With HSE06 (relaxed in HSE06), we obtain for F on O's site in amorphous InGaZnO4 (cooled at 3 K/ps) (Fermi level at the conduction band minimum, against ½F2 and ½O2) (remark: a learned potential made the glass; not checked against measurements; some sites trap no further electrons) a formation energy spread (1σ) over sites at charge +1 of 0.41 eV.
With DFT (PBEsol), we obtain for wurtzite GaN with 8.33% Ca and 8.33% Ti on the cation sublattice ((0001) monodomain film, in-plane biaxial strain +2%, a single quasi-random Ga40Ca4Ti4N48 configuration) (remark: not checked against measurements) an elastic constant C11 of 263 GPa, an elastic constant C12 of 104 GPa, an elastic constant C13 of 94 GPa, an elastic constant C33 of 257 GPa and an elastic constant C44 of 80 GPa.
With r2SCAN on r2SCAN+rVV10 geometries, we obtain for intact adsorbed SiH(NMe2)3 on clean Si(100)-p(2×2) surface with asymmetric dimers (coverage 0.85 × 10¹⁴ cm⁻²) (remark: at best metastable, as a reacted form is lower) a ΔE_vac (adsorbate-covered minus adsorbate-free surface) of -2.20 eV.
With a collision-limit estimate on ωB97M-V//PBE0-D3(BJ), we obtain for the gas-phase reaction ZnHEt → ZnEt + H (remark: not checked against measurements) a log10 of an upper bound on the high-pressure rate constant in s⁻¹ at 200 °C of -19.5, a log10 of an upper bound on the high-pressure rate constant in s⁻¹ at 300 °C of -13.2 and a log10 of an upper bound on the high-pressure rate constant in s⁻¹ at 400 °C of -8.8.
With r2SCAN on r2SCAN+rVV10 geometries, we obtain for one NH3 molecule in C96H54 model of a-C:H at 36 at% H (bottleneck of one supercell, 21-atom C ring, centered 1.25 Å from the nearest atom of the pristine host, shortest guest–host distance 1.65 Å for H···H) (remark: not checked against measurements; the glass is a bond-switching model; for the intact gas, which may also react with the glass) a bottleneck energy of the easiest permeation path through the glass, relative to the permeant in vacuum of 1.57 eV and a diffusion energy barrier ΔE_diff (top of the easiest pathway through the glass, with the lowest-energy site as zero) of 1.88 eV.
Calculations on the band of the twist of CH2 bonded to C and Si (mixed with the rock of CH3 bonded to C; the lower in wavenumber of 2 such; one mode per cell) at the reacting site after the step O-H* + Si(nPr)(OMe)3 → O-Si(nPr)(OMe)2* + MeOH on hydroxylated α-cristobalite SiO2(101) (single silanols, 4.9 OH/nm²) (in-plane cell area of 1.6 nm²) with rev-vdW-DF2 (remark: not checked against measurements; the product may have lower forms) yield an IR intensity per cell from the dynamic dipole normal to the surface of 3.4 km/mol.
With r2SCAN+rVV10, we obtain for wurtzite GaN with B on 25% of the cation sites (stress-free, one quasi-random Ga36B12N48 cell, lowest unconstrained path found for polarization reversal in 48 formula units) (remark: not checked against measurements) a polarization switching barrier of 92.1 meV per formula unit.
With r2SCAN meta-GGA, we obtain for the interface between two C11b MoSi2(110) slabs with an interlayer of 7.1 B atoms per nm² (bottom layer named first, in-plane close-packed directions parallel) (remark: an idealized interface; a lower structure may exist) a Bader charge transfer per unit area, B (positive when the B donates electrons) of -4.3 e/nm².
Calculations on ZnF2* → ZnF* + F* on Rh(111) with r2SCAN+rVV10//rev-vdW-DF2 (remark: the same calculation in rev-vdW-DF2 missed its lab check; the slab's lower magnetic state isn't used) yield a transition-state energy relative to the adsorbed reactant of 0.15 eV and an energy of the activated complex relative to the reactant in the gas phase of -1.53 eV.
Calculations on tin on the hafnium site adjacent to a vacant oxygen site (SnHf–VO) in monoclinic hafnium oxide [P21/c] (O site, CN = 3 (Hf), d_avg = 2.08 Å, M = 0 μB (q = +2), 1 μB (q = +1), metastable at q = +2) with DD-r2SCAN (remark: one charge is never the lowest (negative U); such values missed their lab check) yield a FWHM at 0 K of the luminescence from electron capture by a centre of charge +2 of 0.54 eV.
Calculations on V_Al on the Al-terminated (111) surface of CsCl-type OsAl (ideal bulk truncation, energetically most favorable termination) with r2SCAN meta-GGA (remark: not checked against measurements; its lowest form is Os vacancy plus Os on Al's site; this ideal face wouldn't be stable in equilibrium; uses lower magnetic states in which it wasn't relaxed) yield an effective formation energy E_f,eff at T = 300 °C, referenced to the stoichiometric bulk of -0.13 eV.
With r2SCAN+rVV10, we obtain for a free-standing (10-11) film of 8 cation layers cut from hexagonal (P-3m1) La2O3 (indexing cell: 3.9 × 3.9 × 6.1 Å, adsorbates: none) (remark: not checked against measurements) an E_surf (mean of both faces) of 1.5 J/m2, an energy relative to the bulk hexagonal (P-3m1) phase of 319.5 meV per cation and an absolute vacuum-level difference between the two surfaces of 0.01 eV.